Computed values

Formula	Space group	Case	Method	Remark	Result
2H-moly disulfide	P63/mmc, #194	iridium dopant on a molybdenum site (Ir_Mo)	HSE06	-	dNN(Ir–S) at q = +1 2.32 Å; Ir off-site displacement, q = +1 0.28 Å; dNN(Ir–S) at q = 0 2.33 Å; Ir off-site displacement, q = 0 0.28 Å; dNN(Ir–S) at q = -1 2.27 Å; Ir off-site displacement, q = -1 0.58 Å
aqueous cleavage of the Si-O bond of Si(CH3)3-OSiH3 (a cluster model of a low-k organosilicate) by HF with acetic acid	-	adduct-free direct pathway, 1 M etchant as a preformed complex, 3 added explicit waters	ωB97M-V/C-PCM//B3LYP-D4	this method missed its lab check; the change with temperature is unreliable	log₁₀(k_TST/s⁻¹) per bond (80 °C, [preassociated etchant] = 1 M) -4.8
β-Si3N4 (0001) surface with NH2 and NH densities of 6.0 and 6.0 nm⁻², respectively	-	reaction N-H* + Si(nPr)Cl3 → N-Si(nPr)Cl2* + HCl (first ligand exchange), lateral cell area of 1.50 nm²	ωB97M-V//r2SCAN+rVV10 with a CCSD(T) cluster correction	r2SCAN+rVV10 missed its lab check on barriers	transition-state energy relative to the adsorbed state 0.57 eV; TS energy vs. separated reactants -0.01 eV
amorphous InGaZnO4 bearing 6.9 OH groups per square nanometer	-	O atom (in H3OSi; bonded to H and Si; accepting an H bond from O, donating an H bond to O) of the adsorbed product of the step O-SiH3* + H2O → O-SiH2(OH)* + H2 (earlier: SiH3(NiPr2) binds at O-H and loses NiPr2 as HNiPr2), areal coverage of 0.86 per square nanometer	r2SCAN on r2SCAN+rVV10 geometries	one small patch, and a learned potential made the glass; the surface is metastable, as it has a lower form; the product may have lower forms	ground-state Bader charge of O -1.51 e; final-state Bader charge of O, including the core-hole charge -0.86 e; extra electrons in the adsorbate's Bader volumes with the core hole relative to the ground state (overestimate of charge transfer) 0.19
amorphous SiO2 with 4.1 OH per nm²	-	C atom (in C3H7ClSi; bonded to 2 H, C and Si) of the adsorbed product of the step O-H* + O-Si(nPr)Cl2* → (O)2Si(nPr)Cl* + HCl (earlier: Si(nPr)Cl3 binds at O-H and loses Cl as HCl), coverage 0.69 per nm²	PBEsol ΔSCF on r2SCAN+rVV10 geometries	its lab check passed, but had no case like this; one small patch, and a learned potential made the glass; the surface is metastable, as it has a lower form; the product may have lower forms	C 1s XPS binding energy referred to the vacuum level of the surface before adsorption and calibrated to a single measured peak 290.27 eV
P21/c monoclinic phase of HfO2 with Ce dopants occupying 3.12% of cation sites	-	unstressed, disorder represented by a single Hf31CeO64 quasirandom cell	r2SCAN+rVV10	-	direction-averaged clamped-strain static permittivity 17.8; smallest principal static relative permittivity, strain-clamped 14.7; middle principal static relative permittivity at fixed strain 18.4; maximum principal value of the clamped static dielectric tensor (constant strain) 20.2
gaseous GaMe2(NEtMe)	-	name: (ethylmethylamido)dimethylgallium	B2GP-PLYP-D3(BJ)//ωB97X-D3(BJ)	not checked against measurements; the ion is at best metastable	adiabatic electron affinity EA_ad -0.23 eV; VDE of the anion 0.57 eV
nickel monosilicide (NiSi)	Pnma, #62	hydrogen trapped by the nickel vacancy, H adjacent to 1 Ni and 1 Si	r2SCAN+rVV10 on rescaled r2SCAN geometries	not checked against measurements	binding energy of interstitial hydrogen to the vacancy excluding ZPE (positive for attraction) 0.35 eV; zero-point-corrected vacancy binding energy E_bind of interstitial H (ZPE from r2SCAN, positive when binding is favorable) 0.33 eV
gaseous TiF4(NHMe2)⁻	-	doublet, anion of: (dimethylamine)tetrafluorotitanium	ωB97X-D3(BJ)	-	highest Hirshfeld atomic spin density on any F atom 0.03; Hirshfeld spin population on the dimethylamine ligand 0.02
crystalline germanium (Fd-3m) doped to 1.4×10²¹ cm⁻³ with substitutional aluminum (3.12 atomic percent)	-	neutral dopants arranged periodically, fixed undoped r2SCAN cell, without spin-orbit interaction, Ec evaluated at L	r2SCAN	not checked against measurements	Fermi level depth below the valence band maximum (undoped host, rigid-band approximation, same hole concentration) 0.495 eV; electronic density of states at EF from the undoped band structure, held rigid with the same number of valence band holes 4.8e+21 per eV per cm³
O_i in a-In-Ga-Zn-O (In:Ga:Zn = 3:2:1)	-	site that at defect charge 0 hosts a peroxo group, with two O–In bonds of 2.12 and 2.18 Å from one O and two of 2.19 and 2.25 Å from the other	HSE06 (relaxed in HSE06)	a learned potential made the glass; not checked against measurements, and a related check on crystals missed; one site in one model	transition level (0/2-) above Ev 1.80 eV
perovskite polymorph of BaSnO3	-	(001) film at +3% biaxial strain, space group Fmmm, pseudocubic axes a ≤ b, single domain at 0 K and fixed strain	PBEsol	not checked against measurements; its symmetry isn't settled; the gap is narrow, which makes responses unsure	Tr(ε_static)/3 25.3; out-of-plane ε(0) 19.4; static k-value in the a direction 27.4; static permittivity in the b direction 29.1; static relative permittivity along the c axis 19.4